According to PBEsol (partly with r2SCAN force constants) + T-matrix and Boltzmann transport, a H-on-N substitution (H_N) in wurtzite aluminium nitride (P63mc) (charge -1, 1 unpaired electron, H relaxed off the site, like an interstitial beside a vacancy, no free-carrier scattering, 1e20 defects/cm³) (remark: the same calculation in r2SCAN missed its lab check on dopants that give free carriers; the defect's scattering is probably a little low; leaves out scattering by the defect's spin or reorientation; the change in the bonds probably reaches beyond the atoms calculated; from a small supercell, whose images affect the defect strongly) has a 300 K lattice thermal conductivity k_⊥c of 104 W/(m·K) and a κ_ph(300 K) along c of 99.6 W/(m·K).

According to HSE06, wurtzite-type Al0.67Sc0.33N substituted with beryllium on 18.8% of the cation sites and compensating nitrogen vacancies on 6.25% of the nitrogen sites (stress-free, one quasi-random Al23Sc16Be9N45 cell) (remark: this method missed its lab check) has a calculated E_g (counting any defect levels) of 3.11 eV.